α-gallium phosphate [P3121], -1% [11-20] uniaxial strain | PBE | elastic strain energy: 0.342 meV/atom | uniaxial stress σ (positive in tension): -0.546 GPa
willemite-II Si3N4 [I-43d], -2% uniaxial strain along [111] | PBEsol | elastic strain energy: 6.123 meV/atom | uniaxial stress σ (positive in tension): -10.28 GPa
Co2PtPd2Ni3 [Pmm2], shear strain of +3% between the [001] and [100] directions | PET-OMat-S (machine-learned potential) | elastic strain energy: 3.849 meV/atom | tangential stress: 3.239 GPa
PdCo3GeSi3 [R3], biaxial ε_∥ = +2%, (0001) plane | PET-MAD-S 1.6 (machine-learned potential) | elastic strain energy: 6.517 meV/atom | average in-plane stress (tensile positive): 4.399 GPa
ordered WSe1.75Te0.25 [Cm], biaxial ε_∥ = -2.4%, (100) plane | PET-OMat-S+D3(BJ) (machine-learned potential) | elastic strain energy: 16.00 meV/atom | average in-plane stress (tensile positive): -5.414 GPa
wurtzite cadmium telluride [P63mc], (0001) biaxial strain, ε_∥ = +3%, ε_⊥ = 0 | Stillinger-Weber (force field) | elastic strain energy: 12.50 meV/atom | average in-plane stress (tensile positive): 1.851 GPa
Mg2CdZn2O5 [R3m], -2% uniaxial strain along [11-20] | SevenNet-0+D3(BJ) (machine-learned potential) | elastic strain energy: 1.564 meV/atom | uniaxial stress σ (positive in tension): -1.969 GPa
gallium oxide [R-3], +1.2% [0001] uniaxial strain | SevenNet-0 (machine-learned potential) | elastic strain energy: 0.945 meV/atom | uniaxial stress σ (positive in tension): 2.387 GPa
Ru5Pt3Ag2 [Cmmm], -1.5% uniaxial strain along [100] | CHGNet 0.3.0 (machine-learned potential) | elastic strain energy: 0.548 meV/atom | uniaxial stress σ (positive in tension): -0.809 GPa
rock-salt lanthanum antimonide, biaxial ε_∥ = +0.5%, (001) plane | PBE | elastic strain energy: 0.684 meV/atom | average in-plane stress (tensile positive): 0.665 GPa
sinoite (disilicon dinitride oxide), -0.5% [001] uniaxial strain | PBE | elastic strain energy: 0.326 meV/atom | uniaxial stress σ (positive in tension): -1.517 GPa
tetrataenite (NiFe), biaxial ε_∥ = +1%, (001) plane | EAM (force field) | elastic strain energy: 0.981 meV/atom | average in-plane stress (tensile positive): 1.452 GPa
ordered Si0.5Sn0.5 [Cm], biaxial ε_∥ = +2%, (100) plane | PET-OMAD-S (machine-learned potential) | elastic strain energy: 7.392 meV/atom | average in-plane stress (tensile positive): 2.149 GPa
Na2H2OTe [Pm], -3% [010] uniaxial strain | MACE-MPA-0 (machine-learned potential) | elastic strain energy: 2.010 meV/atom | uniaxial stress σ (positive in tension): -1.167 GPa
ordered Ga0.5Al0.5P [P3m1], under uniaxial strain of -3% in the [11-20] direction, other dimensions fixed | GFN1-xTB (tight binding) | elastic strain energy: 8.002 meV/atom | uniaxial stress σ (positive in tension): -4.056 GPa
YSc2N3 [C2/m], biaxial ε_∥ = +2%, (100) plane | PET-OMat-S+D3(BJ) (machine-learned potential) | elastic strain energy: 12.47 meV/atom | average in-plane stress (tensile positive): 7.900 GPa
PbCdF4 [P4/mmm], -1.5% [110] uniaxial strain | SevenNet-l3i5 (machine-learned potential) | elastic strain energy: 1.039 meV/atom | uniaxial stress σ (positive in tension): -1.392 GPa
ordered CdS0.5Te0.5 [Cm], biaxial ε_∥ = +1%, (010) plane | PBEsol | elastic strain energy: 1.150 meV/atom | average in-plane stress (tensile positive): 0.748 GPa
antimony telluride, atomically thin sheet, +1.5% equibiaxial in-plane strain | PBE+D3(BJ) | elastic strain energy: 3.291 meV/atom | average in-plane stress (tensile positive): 1.131 N/m
ordered Ba0.5Sr0.5HfO3 [P4/mmm], biaxial ε_∥ = -3%, (001) plane | PET-MAD-S 1.6+D3(BJ) (machine-learned potential) | elastic strain energy: 35.48 meV/atom | average in-plane stress (tensile positive): -14.26 GPa
Ga6AsN5 [P31m], -0.8% biaxial strain in the (0001) plane | SevenNet-0 (machine-learned potential) | elastic strain energy: 1.020 meV/atom | average in-plane stress (tensile positive): -1.523 GPa
zinc-blende silver iodide, biaxial ε_∥ = -3%, (001) plane | GFN1-xTB (tight binding) | elastic strain energy: 6.222 meV/atom | average in-plane stress (tensile positive): -0.921 GPa
Ca3CTe [Pm-3m], -1.5% [001] uniaxial strain | PBEsol | elastic strain energy: 1.628 meV/atom | uniaxial stress σ (positive in tension): -1.539 GPa
ordered W0.25Mo0.75S1.25Se0.75 [Cm], (100) biaxial strain, ε_∥ = +1.5%, ε_⊥ = 0 | PET-MAD-S 1.6+D3(BJ) (machine-learned potential) | elastic strain energy: 6.714 meV/atom | average in-plane stress (tensile positive): 3.645 GPa